First-principles data

Mn substituting for S (site 1 of 3) in TiS3 (P21/m) (1 in 24) was studied in r2SCAN+rVV10, where its net spin magnetic moment per cell equals 3.014 μB and its largest on-site spin moment equals 3.924 μB.